DFT results

1. OH-terminated bixbyite In$_{2}$O$_{3}$(111) with a bridging OH density of 3.4 nm⁻², surface O atom (bonded to 3 In, and to Si of the adsorbate; 0.3 Å below the adsorbate-free surface's top heavy atom) beside the adsorbed product of the step O-H* + Si2Cl6 → O-Si(SiCl3)Cl2* + HCl (SiCl3 = trichlorosilyl), 0.56 nm⁻² coverage: r²SCAN+rVV10 (remark: the product may have lower forms) shortest O–In bond 2.23 Å, longest O–In bond 2.42 Å, O–Si bond length to the adsorbate 1.65 Å